First-principles data

When the reaction O-TaCl4* + H → O-TaCl3* + HCl (ligand's removal by a hydrogen atom; following O-H* + TaCl5 → O-TaCl4* + HCl; the grafted Ta is bonded to one O and one OH of the surface) on hydroxylated α-cristobalite SiO$_2$(101) (single silanols, 4.9 OH/nm²) (computational cell spanning 1.63 nm^2) is calculated with HSE06-D3(BJ)//r2SCAN+rVV10 (remark: not checked against measurements; no other adsorption site was searched), the E$_{ads}$ before reaction (negative = bound) is -0.03 eV.

When dissociative electron attachment to gas-phase MoH producing Mo⁻ and H is calculated with CCSD(T)//ωB97X-D3(BJ) (remark: not checked against measurements), the 0 K thermochemical threshold energy is 1.62 eV.

We ran r2SCAN+rVV10//rev-vdW-DF2 on SiI$_3$OC(CH$_3$)(CHC(CH$_3$)(O))* → acac* + SiI$_3$* on the Si-terminated NiSi$_2$(111) surface (acac: acetylacetonate) (remark: not checked against measurements; a lower, chelated state may have been missed) and found that its reaction energy at infinite separation of the adsorbed species is -0.28 eV.

We ran ωB97M-V//ωB97X-D3(BJ) on the vapor-phase reaction between Cu(dmap)2 and a free H atom that yields Cu(CH$_3$N(CH$_3$)CHCH(CH$_3$)O)(dmap) and H$_2$ (dmap: 1-dimethylamino-2-propoxide) (remark: this method missed its lab check on transition metals' reaction enthalpies) and found that its enthalpy change of the reaction at 298 K is -71.5 kJ/mol, its reaction Gibbs energy Δ$_r$G at 100 °C and 1 bar is -82.3 kJ/mol, its reaction Gibbs energy Δ$_r$G at 200 °C and 1 bar is -84.8 kJ/mol, its reaction Gibbs energy Δ$_r$G at 300 °C and 1 bar is -87.4 kJ/mol and its reaction Gibbs energy Δ$_r$G at 400 °C and 1 bar is -89.9 kJ/mol.

We ran r2SCAN+rVV10 on the band of the scissor of NH2 bonded to Si (one mode per cell) at the reacting site after the step NH3(g) → NH2* + H* (at two bonded surface atoms (bare Si and bare Si)) on otherwise H-saturated Si(110) surface (slab model with a cell area of 1.3 nm²) (remark: the product may have lower forms) and found that its harmonic frequency is 1564 cm^-1 and its harmonic freq. (deuterated, H → D) is 1164 cm^-1.

We ran r2SCAN with HSE06 band edges on an Ag substitutional on C in 3C-SiC (remark: less sure for a partly filled d or f shell; an unsure finite-size correction) and found that its (3+/2+) level relative to the valence band maximum is 1.19 eV and its (3+/2+) level's depth below the conduction band minimum is 1.04 eV.

We ran ωB97X-D3(BJ) on gaseous TiF⁺ (triplet, cation of: titanium monofluoride) and found that its Ti–F interatomic distance is 1.749 Å.

We ran harmonic transition-state theory on r2SCAN+rVV10//rev-vdW-DF2 on the reaction Al(CH3CH(CH2)CH3)3* + TiCpCl3* → Al(CH3CH(CH2)CH3)3Cl* + TiCpCl2* on Al-terminated Al3Ti(110) (remark: the same calculation in rev-vdW-DF2 missed its lab check on barriers; may include the slab's own magnetism; only an estimate, as no saddle converged) and found that its log10 of the forward rate constant in s⁻¹ at 200 °C, per site at unit coverages is 7.4, its log10 of the forward rate constant in s⁻¹ at 300 °C, per site at unit coverages is 8.1, its log10 of the forward rate constant in s⁻¹ at 400 °C, per site at unit coverages is 8.6 and its base-10 logarithm of the per-site reverse rate constant in s⁻¹ at 300 °C and unit coverages is 0.3.

We ran r2SCAN+rVV10 on the reaction HfCl4 → HfCl3* + Cl* (opening one of the surface's Si-N bonds) on amorphous Si$_3$N$_4$ surface with 4.3 F atoms and 4.3 NH groups per nm² (1.16 nm² periodic slab model) (remark: this method missed its lab check on barriers; its edge-sharing tetrahedra may be unusually reactive; one patch of a glass that a learned potential made; the saddle covers only part of the step; the slab has a lower form) and found that its activation energy E$_a$ referenced to the adsorbed state is 1.23 eV and its TS energy relative to separated reactants is 0.26 eV.

When an unsupported (101) nanosheet comprising 5 cationic layers of t-HfO$_2$ (P42/nmc) (top and bottom surfaces each with 6 H$_2$O added per 45 Å², Miller indices of the 3.6 × 3.6 × 5.2 Å cell) is calculated with one-shot HSE06 on r2SCAN+rVV10 orbitals and geometries (remark: not checked against measurements; some molecules are loosely bound and turn easily; sensitive to the arrangement of H; the k-mesh can miss a band edge), the mean ionization potential (IP) of the top and bottom surfaces is 6.44 eV, the electron affinity averaged over both surfaces is 0.82 eV and the theoretical band gap E$_g$ (counting any surface states) is 5.61 eV.

When LiRhGa2 (Fm-3m) is calculated with DFT-HSE06 (remark: not checked against measurements), the specific Sharvin conductance, (001) plane is 0.926 ×10¹⁵ S/m², the specific Sharvin conductance, (110) plane is 0.889 ×10¹⁵ S/m², the specific Sharvin conductance, (111) plane is 0.925 ×10¹⁵ S/m² and the average Sharvin conductance per unit area over all plane orientations is 0.913 ×10¹⁵ S/m².

We ran optB88-vdW//rev-vdW-DF2 on the reaction Ru(CH3CH)* → Ru* + CH3CH* on Ru(10-15) (remark: the same calculation in rev-vdW-DF2 missed its lab check) and found that its energy barrier for the surface reaction from the adsorbed initial state is 0.67 eV.

We ran DFT-r2SCAN on an O vacancy with added 2 F near the interface of amorphous Al2O3 on amorphous InGaZnO4 (6.4 Å into the amorphous InGaZnO4 from interface 1) (remark: one site in one model; shallow levels aren't counted) and found that its stable charge state across the a-InGaZnO$_4$ band gap is 0.00 e.

We ran ωB97M-V//r2SCAN+rVV10 on the etch reaction CaF2(s) + CH3COOH(g) → CaF(CH3COO)(g) + HF(g) of CaF$_2$ (bulk) (Fm-3m) (remark: only r2SCAN+rVV10 has a lab check's verdict) and found that its overall reaction energy per atom removed is 4.15 eV.

We ran r2SCAN+rVV10 on the reaction GaCl(g) → GaCl* (adsorption of a growth species) on H/InP(001)-(2×2) (one H on each dimer, 1.39 nm² cell) (remark: not checked against measurements) and found that its adsorption energy (negative if bound) is -0.94 eV.

When the initial uptake of Ge2H6 with no inhibitor on Si(100)-(2×1), with one H on each dimer atom versus amorphous SiO2 with 4.1 OH per nm² (precursor at 10 Pa) is calculated with transition-state theory on r2SCAN+rVV10 (no better than guessing on published processes) (remark: this method missed its lab check on sticking probabilities; first steps on ideal surfaces, not a film's selectivity; one patch of a glass that a learned potential made; the slab has a lower form; this approach missed its lab check on selectivity), the log10(uptake rate on H-terminated Si / uptake rate on SiO$_2$) at 400 °C is -4.2, the log10(uptake rate on H-terminated Si / uptake rate on SiO$_2$) at 500 °C is -3.5 and the log10(uptake rate on H-terminated Si / uptake rate on SiO$_2$) at 600 °C is -3.1.

We ran DFT-r2SCAN on wurtzite Al0.67Sc0.33N with Y on 4.17% of the cation sites (stress-free, one quasi-random Al30Sc16Y2N48 cell) and found that its ε$_⊥$^S (static, E ⊥ c) is 9.79 and its clamped static relative permittivity along the c axis is 13.54.

We ran r2SCAN ΔSCF on an O atom (neighbours Zn at 2.01 Å (which has 4 O), Zn at 2.03 Å (4 O), In at 2.14 Å (5 O), In at 2.22 Å (5 O)) in amorphous InGaZnO_x (In/Ga/Zn molar ratio 1/1/4) (defect-free, melt-quenched sample 1) (remark: not checked against measurements; a learned potential made the glass) and found that its O 1s XPS binding energy shift vs. the mean over O atoms in the defect-free film is 0.28 eV.

When the aqueous cleavage of the Si-N bond of Si(OH)2F-NHSiH3 (a cluster model of silicon nitride) by H3PO4 (3 further explicit waters, etchant at 1 mol/L, associative path) is calculated with ωB97M-V/SMD//B3LYP-D4 (remark: this method missed its lab check; ωB97M-V's Si-N barriers are far below those from measured etch rates), the ΔG‡ at 25 °C (maximum rise in G from the reactants or any prior minimum) is 36.2 kJ/mol, the log10 of the per-bond transition state theory rate in s⁻¹ at 25 °C in 1 M etchant is 6.5 and the log10 k$_{Eyring}$ (second order, per bond, k in L mol⁻¹ s⁻¹, dilute limit, 25 °C) is 6.5.

We ran r2SCAN+rVV10 on a surface Ge atom (bonded to 3 Ge, and to Hf of the adsorbate; 0.3 Å below the adsorbate-free surface's top heavy atom) beside intact adsorbed HfCl4 on bare Ge(100), with buckled dimers (p(2×2)) (coverage 0.78 per nm²) and found that its shortest Ge-Ge bond distance is 2.45 Å, its max. Ge-Ge bond distance is 2.51 Å and its Ge–Hf(ads) bond length is 2.72 Å.

When a substrate-free layer, 2.9 nm thick, parallel to the (100) plane of CuAl$_2$ (I4/mcm, no. 140) ([001] transport at 300 K, 29-atomic-layer slab with two Al-terminated surfaces, each cleaved 1.09 Å above the underlying Al layer, from projections onto atom-centered spheres) is calculated with DFT-r2SCAN, the fraction of the ballistic conductance carried by surface states (more than 75% of their weight within 5 Å of the surface) is 1 %.

When 1L-MoSe$_2$ on 1L-WSe$_2$ (antiparallel, AbA BaB) (site labels in bottom-up order, uppercase anions, strained to be commensurate, applied vertical displacement field given as D/ε0, D > 0 upward, clamped-ion approximation) is calculated with HSE06 on r2SCAN+rVV10 geometries (remark: not checked against measurements), the theoretical band gap E$_g$ under a -2 V/nm external electric field is 1.492 eV, the theoretical band gap E$_g$ under a 0 V/nm external electric field is 1.694 eV and the theoretical band gap E$_g$ under a 2 V/nm external electric field is 1.814 eV.

We ran DFT-HSE06 on layer-ordered wurtzite AlN with B on 25% of cation sites, all in every second (0001) cation layer (Al$_{36}$B$_{12}$N$_{48}$ supercell, cell shape and volume relaxed to zero stress) and found that its longitudinal wave velocity along the c axis at constant electric displacement is 11.79 km s⁻¹.

We ran optB88-vdW//r2SCAN+rVV10 on MoO2Cl2 adsorbed on a full inhibitor layer of phenol (bound by phenol → C6H5O* + ½ H2; 2.6 per nm²) on Mo(110) (clean surface) (1.54 nm² periodic slab model) (remark: not checked against measurements) and found that its adsorption energy of the intact molecule, negative when bound is -0.68 eV.

We ran HSE06 + Boltzmann transport with a constant mean free path on YB$_6$ (Pm$\bar{3}$m, no. 221) (after r2SCAN structural relaxation) (remark: not checked against measurements) and found that its orbital MR (B ⊥ I, Bλ = 100 T nm, three-axis average) is 0.93 %, its orbital MR (B ⊥ I, Bλ = 1000 T nm, three-axis average) is 15 %, its longitudinal orbital MR ratio [ρ(B) − ρ(0)]/ρ(0) at Bℓ = 100 T nm, three-axis mean is 1.1 % and its longitudinal orbital MR ratio [ρ(B) − ρ(0)]/ρ(0) at Bℓ = 1000 T nm, three-axis mean is 15 %.

We ran DFT-HSE06 on nitrogen vacancy near the interface of silicon (111) with Si$_3$N$_4$ (d = 2.9 Å from interface 2 into a-Si$_3$N$_4$, local coordination 3 × Si) (remark: one site in one model; includes a wider rearrangement of the stack; this method missed its lab check) and found that its effective correlation energy U (negative for negative-U behavior), charge state 0 is -2.17 eV.

When a free-standing (110) slab of polar orthorhombic (Pca21) ZrO$_2$ with 8 cation layers (polar c axis, coverage of 3 NH$_3$ per 37 Å² on each face) is calculated with r2SCAN+rVV10 (remark: not checked against measurements; some molecules are loosely bound and turn easily; sensitive to the arrangement of H; the k-mesh can miss a band edge), the mean ionization potential (IP) of the top and bottom surfaces is 5.24 eV, the electron affinity averaged over both surfaces is 0.96 eV and the theoretical band gap E$_g$ (counting any surface states) is 4.28 eV.

When an In atom (with a share of the trapped electrons; neighbours O at 2.08, 2.13 and 2.29 Å; nearest metal In at 3.08 Å; 1.74 Å from the defect) at an O vacancy (charge 0; the missing O was bonded to 2 In and 1 Ga; nearest metals In at 1.7 Å, In at 2.1 Å, Ga at 2.4 Å, Ga at 3.1 Å and Ga at 3.4 Å) in amorphous InGaZnO4 (cooled at 270 K/ps) is calculated with LAK ΔSCF on r2SCAN geometries (remark: not checked against measurements; a learned potential made the glass; the structure isn't a minimum in HSE06), the In 3d XPS binding energy shift vs. the mean over In atoms in the defect-free film is -0.66 eV.

We ran r2SCAN + Boltzmann transport with a constant mean free path on Cu7Cd4As (Pnnm) (r2SCAN structure, axes c < a < b) (remark: not checked against measurements) and found that its orbital MR (B ⊥ I, Bλ = 100 T nm, three-axis average) is 6.2 %, its orbital MR (B ⊥ I, Bλ = 1000 T nm, three-axis average) is 120 %, its longitudinal orbital MR ratio [ρ(B) − ρ(0)]/ρ(0) at Bℓ = 100 T nm, three-axis mean is 3.2 % and its longitudinal orbital MR ratio [ρ(B) − ρ(0)]/ρ(0) at Bℓ = 1000 T nm, three-axis mean is 41 %.

We ran transition-state theory on r2SCAN+rVV10 on bis(tert-butylimido)bis(dimethylamido)molybdenum adsorbed on a full inhibitor layer of butylphosphonic acid (bound by BuPO3H2 → PC4H10O3* + ½ H2; 5.6 per nm²), less one molecule per cell, on bare TiN(100) (1.78 nm² cell, gas at 10 Pa) (remark: not checked against measurements; with estimated vibrations) and found that its log10(θ) at adsorption-desorption equilibrium for the intact molecule, 250 °C, reactions ignored is -9.8.

We ran r2SCAN-D4//ωB97X-D3(BJ) on the gas-phase EI fragmentation pathway TaClBr$_4$ + e⁻ → TaBr$_4$ + Cl⁺ + 2e⁻ (remark: not checked against measurements) and found that its 0 K thermochemical threshold energy is 16.70 eV.

When aqueous-phase Ge–H bond breaking by the OH⁻ ion in GeH(GeH$_3$)$_2$-H (a molecular model of germanium) (with 6 extra explicit water molecules and 1 M etchant, via a direct route with no adduct, other than the lowest route identified) is calculated with ωB97M-V/SMD//B3LYP-D4 (remark: this method missed its lab check; ωB97M-V's barriers for Ge and SiGe are far above those from measured etch rates), the ΔG‡ at 25 °C (maximum rise in G from the reactants or any prior minimum) is 130.0 kJ/mol.